{"formula": "TaNb2B2 (111) surface", "sg": "P4/mbm, #127", "xc": "r2SCAN", "work function φ [eV]": 4.4}
{"formula": "ε-W2C (10-11) surface", "xc": "r2SCAN", "work function φ [eV]": 4.0, "lab value": "W2C (phase not stated): work function = 3.85 eV (polycrystal, carburised W wire, phase presumed W2C, Richardson constant A = 0.35 A/cm2/K2, thermionic emission)"}